First-principles data

When an N atom (bonded to N) of intact adsorbed N2O on hydroxylated m-HfO$_2$(001) at a bridging OH coverage of 7.6 nm⁻² (areal coverage of 0.95 per square nanometer) is calculated with PBEsol ΔSCF on r2SCAN+rVV10 geometries (remark: not checked against measurements; less sure, as electrons probably drifted into a level that the hole pulls down), the BE(N 1s) − BE(N 1s, N bonded to N in N$_2$O gas) is -1.25 eV.